DFT results

2.7 nm⁻² HF adsorbed on β-Si₃N₄(0001) with 6.0 nm⁻² OH and 6.0 nm⁻² NH (simulation cell with a 1.50 nm² cross-section parallel to the surface) was studied in r²SCAN+rVV10 (remark: a rebuilt layer, which a real surface needn't reach; the starting surface has a lower form), where its mean Bader charge before the modification, lifted surface N bonded to 2 H of the added atoms equals -2.01 e and its ⟨q_Bader⟩ after modification, lifted surface N bonded to 2 added H equals -1.10 e.
O/4H-SiC(112̄0) at 14.9 O per nm², starting from the bare surface (simulation cell with a 1.07 nm² cross-section parallel to the surface) was studied in r²SCAN+rVV10 (remark: a lower structure may exist; a rebuilt layer, which a real surface needn't reach), where its ⟨q_Bader⟩ before modification, surface C sites taking up 1 added O equals -2.78 e and its mean Bader charge of surface C bonded to 1 added O, after modification equals 0.59 e.